Simulation summary

## amorphous InGaZnO4 (cooled at 3 K/ps), O atom (neighbours In at 2.08 Å (which has 5 O), In at 2.12 Å (5 O), In at 2.17 Å (6 O); 2.54 Å from the defect) at an O vacancy holding two H (charge 0; as two H on metals; the missing O was bonded to 1 In, 1 Ga and 2 Zn; nearest metals Ga at 1.9 Å, Zn at 2.2 Å, In at 2.4 Å, Zn at 2.5 Å and Ga at 3.5 Å)
LAK on r2SCAN geometries results
remark: such values missed their lab check; a learned potential made the glass
C_Q (e²qQ/h) of ¹⁷O: 5.20 MHz
η (EFG): 0.17